{"compound": "ordered In0.25Al0.75P", "space_group": "Amm2, #38", "method": "PBEsol+D3", "conduction-band effective mass [m_0]": 0.33}
{"compound": "ordered In0.1Ga0.1Al0.8As0.4P0.6", "space_group": "Pm, #6", "system": "-0.75% biaxial strain in the (001) plane", "method": "TASK", "remark": "doubtful", "conduction-band effective mass [m_0]": 0.33}